At the r2SCAN meta-GGA level, an O atom (neighbours Ga at 1.87 Å (which has 4 O), Ga at 1.91 Å (4 O), In at 2.22 Å (6 O), In at 2.46 Å (6 O); 2.22 Å from the defect) at an O vacancy (charge +2; the missing O was bonded to 1 In and 2 Ga; nearest metals Ga at 2.0 Å, In at 2.1 Å, Ga at 2.3 Å, Zn at 2.7 Å and In at 3.4 Å) in non-crystalline In–Ga–Zn oxide with [In]:[Ga]:[Zn] = 3:1:1 (remark: not checked against measurements; a learned potential made the glass; without the cell's charged background, about 0.2 eV higher per unit of positive charge; with the core hole its sign may differ) shows an initial-state O 1s binding-energy shift (relative to its element's mean in the defect-free film) of 0.82 eV and an initial-state O 1s binding-energy shift (relative to the same atom without the defect) of 0.62 eV. According to r2SCAN+rVV10 with PBEsol's Born charges and ε∞, TiO2 in the rutile structure with Al on 2 of the Ti sites and 1 O site left vacant in 8 formula units (most energetically favorable configuration examined, (001) film with +1% biaxial misfit strain, symmetry Cm, ideal rutile parent-cell axes a ≤ b, constant-strain monodomain response at 0 K) (remark: this method missed its lab check; undoped rutile TiO2 comes out much too soft) has a permittivity between fields of ±1 MV/cm (normal to the film) of 68.9, a polarization induced by 1 MV/cm (normal to the film, in the stiffer sense) of 5.74 μC/cm² and an energy density stored at 1 MV/cm (normal to the film, in the stiffer sense) of 2.77 J/cm³. At the GGA-PBEsol level, the Σ19 (32-50)[0001] symmetric tilt grain boundary in hcp Hf (remark: the same calculation in r2SCAN missed its lab check; may depend on the cell's size) shows a grain boundary energy of 0.577 J/m². At the transition-state theory on r2SCAN+rVV10 level, the reaction O-AlMe2* + H2O → O-AlMe(OH)* + CH4 (co-reactant's ligand exchange; following O-H* + AlMe3 → O-AlMe2* + CH4; the grafted Al is bonded to one O and one OH of the surface) on hydroxylated alpha-Al2O3 (0001) surface with 15.3 bridging OH groups per square nanometre (surface cell area 1.37 nm²) (remark: this method missed its lab check on barriers) shows a log10 of the rate constant of crossing the barrier in s⁻¹ (from the adsorbed state, 300 °C) of 7.9 and a log10 of the rate constant of crossing the barrier in s⁻¹ (from the adsorbed state, 400 °C) of 8.5. According to r2SCAN-D4//ωB97X-D3(BJ), the gas-phase electron-impact dissociative ionization e + Te(SiH3)Cl → Te(SiH3)⁺ + Cl + 2e (remark: not checked against measurements) has a thermochemical threshold energy at 0 K of 11.03 eV. According to scalar-relativistic Hartree-Fock, an isolated pair of neutral Cs and Re atoms (lowest electronic state found, relative to the separate atoms) (remark: not checked against measurements) has an interaction energy (0.9 Å apart) of 524.2 eV, an interaction energy (1 Å apart) of 337.3 eV and an interaction energy (1.1 Å apart) of 220.8 eV. At the optB88-vdW//r2SCAN+rVV10 level, the reaction RuO4 → RuO4* (between the inhibitors) at a full inhibitor layer of benzenethiol (bound by PhSH → C6H5S* + ½ H2; 5.4 per nm²), less one molecule per cell, on bare (111) face of copper (1.48 nm² surface unit cell) (remark: not checked against measurements; the inhibitors move aside, over an unknown barrier) shows a reaction energy (from the separated reactants to the adsorbed products) of -1.83 eV. According to optB88-vdW//rev-vdW-DF2, the reaction CH3CO* → CH3C* + O* on Mo(110) (remark: not checked against measurements) has a reaction energy (each species adsorbed separately) of -1.69 eV. At the rev-vdW-DF2 level, Ti(NH)I* on N/Ti-terminated TiN(100) shows a N-H bond length within the adsorbate of 1.02 Å. According to ωB97M-V//ωB97X-D3(BJ), the gas-phase dissociation ZnEt(tBu)⁺ → ZnEt + tBu⁺ (remark: not checked against measurements) has a dissociation energy at 0 K of 1.50 eV. According to HSE06 hybrid DFT, an O–vacancy defect pair (O_N–Va_Ga) in gallium nitride (-1 charge state, S = 1/2, symmetry close to C1) has a net spin on all the Ga atoms of -0.01 electrons, a net spin on all the N atoms of 1.01 electrons and a net spin on all the O atoms of 0.00 electrons. At the HSE06 hybrid DFT level, a vacant Ga site (Va_Ga) in β-gallium oxide [C2/m] (charge 0, spin 1/2, on the Ga site with 4 O at a mean 1.84 Å, about C1 symmetry, nucleus: Ga with 5 O at 1.87 to 2.08 Å, part of the defect, 3.19 Å from the atom with the most spin) (remark: this charge is never the stable one) shows a quadrupole coupling eQVzz/h of ⁶⁹Ga of -27.0 MHz, a field-gradient asymmetry η of 0.89, a net spin on the atom (in its Voronoi cell) of -0.001 electrons and a net p spin on the atom (in its PAW sphere) of -0.001 electrons. According to RPBE//rev-vdW-DF2, Ni(CO)2 on Ni-terminated δ-Ni2Si(100), indexed with b < a < c (remark: the same calculation in rev-vdW-DF2 missed its lab check) has a formation energy (against Ni(s), CH4(g), H2O(g) and H2(g)) of 2.81 eV. At the rev-vdW-DF2 level, the reaction 1/2 [IrCl3]2(g) + 3/14 Si3H8(g) → Ir(s) + 9/14 SiHCl3(g) + 15/14 HCl(g) (remark: this method missed its lab check, putting depositions too far uphill) shows an electronic reaction energy of -3.50 eV, a reaction free energy with each gas at 1 bar (200 °C) of -4.07 eV, a reaction free energy with each gas at 1 bar (300 °C) of -4.19 eV and a reaction free energy with each gas at 1 bar (400 °C) of -4.30 eV. At the PBEsol on HSE06 geometries level, the model's 12 Si atoms bonded to four O in the amorphous SiO2 on the channel's lower face in a stack of La-doped HfO2/SiO2/Si(001) (remark: atoms' shifts narrowly missed their lab check; one small model of the interface; the frozen core made Si's shifts 12% too large in test molecules; includes this model's interface dipole) shows a mean initial-state Si 2p binding-energy shift (relative to the mean line inside the Si) of 1.35 eV, a lowest initial-state Si 2p binding-energy shift (relative to the mean line inside the Si) of 0.65 eV and a highest initial-state Si 2p binding-energy shift (relative to the mean line inside the Si) of 1.75 eV. According to r2SCAN+rVV10, the reaction Al(CH3)3(g) → Al(CH3)2* + CH3* (dissociative adsorption; Al(CH3)2 goes to the C atom and CH3 to the Si atom) at an atom of a step's edge and a top atom bonded to it (bare C and bare Si) on bilayer-stepped 4H-SiC(0001), otherwise H-saturated (surface cell area 2.62 nm²) (remark: not checked against measurements) has a reaction energy (from the separated reactants to the product) of -3.49 eV. According to HSE06 hybrid DFT, interstitial H (H_i) in aluminum arsenide (global-minimum configuration found for each charge state) (remark: not checked against measurements) has a change in formation energy at a hydrostatic volume change of -1.5% (charge -1, Fermi level at the valence band top) of 0 meV, a change in formation energy at a hydrostatic volume change of +1.5% (charge -1, Fermi level at the valence band top) of -2 meV, a change in formation energy at -2% biaxial strain in the (001) plane in the most favourable orientation (charge -1, Fermi level at the valence band top) of -97 meV, a change in formation energy at +2% biaxial strain in the (001) plane in the most favourable orientation (charge -1, Fermi level at the valence band top) of -138 meV, a change in formation energy at -1% strain under uniaxial stress along [110] in the most favourable orientation (charge -1, Fermi level at the valence band top) of -88 meV and a change in formation energy at +1% strain under uniaxial stress along [110] in the most favourable orientation (charge -1, Fermi level at the valence band top) of -45 meV. According to DFT-LDA, w-GaN:La with La at 33.3% of cation sites ((0001) film, in-plane biaxial strain 0%, a single quasi-random Ga32La16N48 configuration) (remark: the same calculation in r2SCAN+rVV10 missed its lab check) has an optical permittivity perpendicular to c of 7.54 and an optical permittivity along c of 7.49. At the rev-vdW-DF2 level, SiHF2 adsorbed on the Rh (211) facet (remark: some starts fell apart, so it may be short-lived) shows a net Bader charge on the adsorbate of 0.22 e, a work function change on adsorption (one adsorbate per 1.07 nm²) of 0.34 eV and a highest harmonic wavenumber of the adsorbate of 2115 cm-1. According to ωB97M-V/SMD//B3LYP-D4, the aqueous cleavage of the Si-O bond of Si(OH)2(O⁻)-OSiH3 (a cluster model of SiO2 in an alkali) by F⁻ (3 further explicit waters, etchant at 1 mol/L, associative path) (remark: this method missed its lab check; continuum solvation is poor at so high a charge) has a gas-phase electronic part of the Gibbs energy barrier at 25 °C of 180.6 kJ/mol, a continuum solvation part of the Gibbs energy barrier at 25 °C of -183.2 kJ/mol, a zero-point part of the Gibbs energy barrier at 25 °C of 5.1 kJ/mol, a thermal enthalpy part of the Gibbs energy barrier at 25 °C of -1.8 kJ/mol and an entropic (-TΔS) part of the Gibbs energy barrier at 25 °C of 56.8 kJ/mol. At the HSE06 hybrid DFT level, interstitial N (N_i) in calcium fluoride [Fm-3m] (remark: a lower state may be missing; the carriers may be the host's own; a charge may not be stable; the host's gap may be too narrow; this method missed its lab check) shows a transition level above valence band (+3/+2) of 0.42 eV, a transition level below conduction band (+3/+2) of 9.02 eV, a transition level above valence band (+2/+1) of 2.04 eV and a transition level below conduction band (+2/+1) of 7.40 eV. At the transition-state theory on PBEsol with r2SCAN+rVV10's prefactor level, a single Mo adatom on monolayer MoSe2 (remark: the same calculation in r2SCAN+rVV10 missed its lab check on barriers; assumes that the spin changes freely along the path; functionals disagree on its spin) shows a rate per path of hopping in the easiest direction (25 °C) of 13000 s⁻¹, a rate per path of hopping in the easiest direction (100 °C) of 580000 s⁻¹, a rate per path of hopping in the easiest direction (250 °C) of 4.6e+07 s⁻¹ and a rate per path of hopping in the easiest direction (400 °C) of 5.1e+08 s⁻¹. At the rev-vdW-DF2 level, atomic Si overlayer on TaSi2(10-12), Si-terminated surface (1.53 nm² surface supercell) (remark: not checked against measurements; lies above a mixture of thinner and denser layers in rev-vdW-DF2) shows a mean formation energy per adsorbate (2.0 per nm², against SiH4(g) and H2(g)) of -0.37 eV. At the GGA-PBEsol level, off-center P on Ti's site in titanium disilicide [Fddd] (a < b < c axis setting) (remark: not checked against measurements) shows a formation energy relative to that of P's most stable site (extreme Ti-rich limit, where a native defect costs no energy) of 5.81 eV, a formation energy relative to that of P's most stable site (extreme Si-rich limit, where a native defect costs no energy) of 0.52 eV and a formation energy relative to that of P's most stable site (chemical potentials midway between their two extremes) of 3.16 eV.